Computed values

Within DFT-LDA, Co2Cu3Pt3 [Pm, no. 6] is found to have a net magnetic moment μ of 0.5 μB per atom.
Within SevenNet-l3i5 (machine-learned potential), Au2Ag3 [R-3m, no. 166] is found to have an average volume per atom of 18 Å^3/atom.